Computed values

When VNbS₆ in P-1 is calculated with hybrid DFT (HSE06), the calculated bandgap is 1.2 eV.
When Ga₅SbP₄ in Cm is calculated with hybrid DFT (HSE06), the calculated bandgap is 1.5 eV.